| Compound | Space group | System | Functional | Remark | Result |
|---|---|---|---|---|---|
| orthorhombic HfGa₂ | Cmmm | neutral Hf antisite on the Ga site (site 3 of 3), 36-atom cell, Hf-rich | r²SCAN | - | formation enthalpy 0.42 eV |
| orthorhombic MgVO₃ | Cmcm | Ge substitutional on Mg, 1 in 8 | r²SCAN | - | total spin moment per cell 8 μB; maximum local spin moment 0.818 μB |
| PbSnSSe | R3m | (11-20) surface, 8.4 Å film | HSE | doubtful: the cells may differ in a second way, such as a distortion that only some of them made, so their differences needn't come from the stated change | E_vac − E_CBM 3.25 eV |
| MnRh2Al | Fm-3m | Ni substituting for Mn, 1 in 8 | GGA-PBEsol | - | D(E) averaged from about 0.4 eV below to about 0.4 eV above EF 0.597 states/eV per atom; spin polarisation in the vicinity of the Fermi level 58.40 %; total spin moment per cell 30.69 μB; maximum local spin moment 3.468 μB |
| YScIr | Pnma | (001) surface, 8.6 Å film | r²SCAN | - | D(E) averaged from about 0.2 eV below to about 0.2 eV above EF 0.888 states/eV per atom |
| orthorhombic Y₂Sc₆SbAs₇ | Imm2 | - | SevenNet-l3i5 (machine-learned potential) | - | GH 37.47 GPa; VRH-averaged elastic modulus E 96.67 GPa; highest zone-center phonon frequency of the computed cell 248.5 cm-1; enthalpy of mixing ΔH_mix from the Cmmm end members YSc₃Sb₄ and YSc₃As₄ 22.58 meV/atom; polycrystalline Poisson's ratio ν (Hill average) 0.290; polycrystalline longitudinal sound velocity 5.001 km/s |
| monoclinic ordered In₀.₆₂₅Ga₀.₃₇₅P | Cm | Pb substitutional on In (site 3 of 5), 1 in 15 | HSE | - | calculated ε(lowest unoccupied) − ε(highest occupied) 0.000 eV |
| hexagonal HfNbN₂ | P-6m2 | neutral C interstitial, 48-atom cell | r²SCAN | - | maximum atomic displacement in the host lattice 0.712 Å |